Simulation summary

Within r2SCAN meta-GGA, LiNbO2 [P63/mmc] is found to have an electron effective mass of 1.66 m_0.
Within DFT (PBEsol), ordered Hf₀.₅Zr₀.₅NF [P4̄m2] (remark: without LO-TO splitting) is found to have a highest Γ-point phonon frequency of 656 1/cm.
Within DFT (PBEsol), a 2D sheet of ordered W₀.₅Mo₀.₅S₂ (both in-plane lattice constants changed by +0.5%) is found to have an E_vac − E_CBM of 4.29 eV.
HgNa₂O₂ [I4/mmm] (ε_biax = +0.8% in the (001) plane) was studied in PW91, where its electron effective mass equals 0.56 m_0.